cesium potassium gold chloride CsK₃AuCl₃ (Pm3̄m), +3% biaxial strain in the (111) plane by DFT-PBEsol (remark: without LO-TO splitting) -> ω_max(Γ) 148 cm-1
RuIr3 (Pm-3m) by BLYP -> average volume per atom 15.0 Å3/atom
Nb7Cr (Cmmm) by DFT-HSE06 -> density of states within about 0.2 eV of the Fermi energy 1.088 states/eV per atom
As₃GaIn₃Sb (Pm), -1.5% uniaxial strain along [001] by DFT-r2SCAN -> average volume per atom 28.5 Å3/atom